When monoclinic Al<sub>2</sub>InN<sub>3</sub> [Cm, #8] is calculated with PBE+D3 (remark: doubtful), the reciprocal of the direction-averaged inverse hole effective mass is 1.105 m0.
We ran r2SCAN on rhombohedral Ga<sub>7</sub>Te<sub>10</sub> [R32, #155] and found that its reciprocal of the direction-averaged inverse hole effective mass is 2.088 m0.